{"compound": "Hf6ZnIn", "space_group": "P4/mmm", "method": "r²SCAN", "plasma energy ħω_p [eV]": 3.34, "root-mean-square Fermi velocity [×10⁵ m/s]": 3.32, "interconnect figure of merit ρλ [×10⁻¹⁶ Ω m²]": 16.1, "ωp,min [eV]": 3.33, "max. plasma freq. [eV]": 3.34, "ρλ along the most favorable axis [×10⁻¹⁶ Ω m²]": 15.7}